Calculated properties

crystal	space group	case	functional	remark	result
B2Ba2CaO6	C2/m	potassium substituting for barium (K_{Ba}), growth conditions most conducive to defect formation	r2SCAN with HSE06 band edges	further charges may be stable	defect formation energy ΔHD,q (q = 0, EF = EV) 0.89 eV; defect formation energy ΔHD,q (q = -1, EF = EV) 2.10 eV
B6Ge2O16Sr3	P-1	beryllium substituting for boron (Be_{B}), Wyckoff position 2i (0.27, 0.74, 0.3)	r2SCAN with HSE06 band edges	further charges may be stable	no. of unpaired electrons for defect charge 0 1; no. of unpaired electrons for defect charge -1 0.00